3R-WS2 in R3m, +0.8% uniaxial strain along [11-20]
functional: PBE+D3(BJ)
lattice constant a: 3.159 Å
lattice parameter c: 18.08 Å
D$_{calc}$: 7.867 g/cm^3
mean NN distance: 2.405 Å
minimum first-shell distance around W: 2.405 Å
longest W bond length in the first coordination shell: 2.412 Å
experiment: unstrained WS2 (3R, R3m): a = 3.16, c = 18.45 Å, density = 7.73 g/cm³

Mg2GeSiO6 in R3
functional: DFT-PBEsol
lattice constant a: 4.862 Å
lattice parameter c: 13.66 Å
D$_{calc}$: 4.371 g/cm^3
mean NN distance: 1.853 Å
minimum first-shell distance around Si: 1.776 Å
longest Si bond length in the first coordination shell: 1.845 Å

orthorhombic ordered Sn$_{0.5}$Si$_{0.5}$ in Pmma
functional: DFT-PBEsol
lattice constant a: 4.248 Å
b: 4.161 Å
lattice parameter c: 12.05 Å
D$_{calc}$: 4.579 g/cm^3
mean NN distance: 2.546 Å
minimum first-shell distance around Si: 2.425 Å

monoclinic ordered PtGe$_{0.25}$Si$_{0.75}$ in Pm, under biaxial strain of +1% in the (001) plane
functional: DFT-PBE
lattice constant a: 5.766 Å
b: 3.688 Å
lattice parameter c: 5.990 Å
D$_{calc}$: 12.22 g/cm^3
mean NN distance: 2.449 Å
minimum first-shell distance around Pt: 2.422 Å